DFT results

- (100) face of silicon, 2×1 reconstructed and covered with one hydrogen per dimer atom, after 3.4 hydrogen atoms per square nanometer are swapped for chlorine, recoil ejection of SiCl from the surface, whole SiCl group kicked along the outward surface normal, 3 Si–Si bonds to the surface, group's Si atom 1.96 Å below the topmost atom, 1.18 nm² cell, 0 K: r²SCAN (remark: this method missed its lab check on differences between elements' cohesive energies) energy to remove a neutral SiCl fragment to infinity without any relaxation 6.29 eV
- the second transition state in the aqueous cleavage of the Si-O bond of Si(OH)2F-OSi(OH)3 (a cluster model of SiO2) by HF with HCl, 3 further explicit waters, etchant at 1 mol/L, its parts already together, associative path; at this point: H transfer: ωB97M-V/SMD//B3LYP-D4 bond order (Wiberg) of the Si–O linkage to the departing fragment 0.44, IAO-derived charge of the silicon center 1.98 e, charge of the departing O atom in the intrinsic atomic orbital basis -0.93 e
- (0001) surface of β-Si<sub>3</sub>N<sub>4</sub> with 6.0 OH and 6.0 NH groups per square nanometre, reaction O-H* + Hf(MeCp)2Me2 → O-Hf(MeCp)2Me* + CH4 (Hf(MeCp)2Me2 = dimethylbis(methylcyclopentadienyl)hafnium), in-plane cell area 1.50 nm²: ωB97M-V//r²SCAN+rVV10 (remark: r2SCAN+rVV10 missed its lab check on barriers; the slab has a lower form) energy barrier with respect to the adsorbed state 0.71 eV, TS energy relative to separated reactants -0.19 eV
- breakdown of HCOOH already adsorbed on molybdenum (110) into HCO* and OH*: RPBE//rev-vdW-DF2 (remark: not checked against measurements) energy change of the surface reaction, each species adsorbed on its own -1.39 eV